* interstitial H in a-InGaZnO4 at a reduced density of 5.24 g/cm³, simulation cell of 168 atoms, sample ID 7, Fermi level at the conduction band bottom, energies vs. ½H2: HSE06 (remark: a learned potential made the glass; the activation energy is too high, to judge by measurements) ΔE_f(min) + ΔE_m(long-range) for charge state +1 0.34 eV